First-principles data

NH3 adsorbed on α-cristobalite SiO2(101) with 4.9 Si-CH3 per nm², coverage 0.61 per nm², intact / r²SCAN+rVV10 / closest nonbonded contact between adsorbate H and surface O 2.40 Å / largest change in N-H bond length on adsorption 0.003 Å
ZrCp2Me2 adsorbed on hydroxylated α-Al2O3(0001), with 15.3 bridging OH per nm², coverage 0.73 per nm², intact / r²SCAN+rVV10 / closest nonbonded contact between adsorbate H and surface O 2.29 Å / largest change in Zr-C bond length on adsorption 0.014 Å